DFT results

## AuCZr$_3$ (space group Cmcm, No. 63), H$_{i}$[0], supercell size: 30 atoms, reference: pure elements
r2SCAN+SOC results
remark: doubtful: it includes the strain energy of another functional's geometry
defect formation energy: -0.88 eV

## C40 tantalum disilicide (space group P6$_4$22, No. 181)
DFT-PBEsol results
formation enthalpy: -0.58 eV atom⁻¹
lab value: formation enthalpy -28.5 kcal/mol, or -0.412 eV/atom (hexagonal, 298 K)

## YV6Sn6 (space group P6/mmm), Bi substituting for Sn (6-fold site), 1 in 18
DFT-r2SCAN results
density of states within about 0.4 eV of the Fermi energy: 0.569 states/eV per atom

## SrMgO2 (space group P3121)
DFT-HSE06 results
average volume per atom: 15.3 Å^3/atom